Computed values

formula & symmetry & system & method & HSE06+SOC band gap of the bands used (negative for band overlap) [eV] \\
\hline
Cu$_2$ZrSe$_2$S & C2/m & temperature: 600, bands: hse06, doping: 19 & r2SCAN's bands fitted to HSE06's (with spin-orbit coupling) & 1.15 \\
half-Heusler ScNiSb & F-43m & temperature: 600, bands: hse06, doping: 19 & r2SCAN's bands fitted to HSE06's (with spin-orbit coupling) & 0.35 \\
MgSb2Te4 & R-3m & temperature: 900, bands: hse06, doping: 20 & r2SCAN's bands fitted to HSE06's (with spin-orbit coupling) & 0.30 \\
HgGa$_4$Sb$_4$Te & Cm & temperature: 600, bands: hse06, doping: 19 & r2SCAN's bands fitted to HSE06's (with spin-orbit coupling) & 0.38 \\
thallium bismuth selenide (TlBiSe$_2$) & R$\bar{3}$m & temperature: 600, bands: hse06, doping: 19 & r2SCAN's bands fitted to HSE06's (with spin-orbit coupling) & 0.02 \\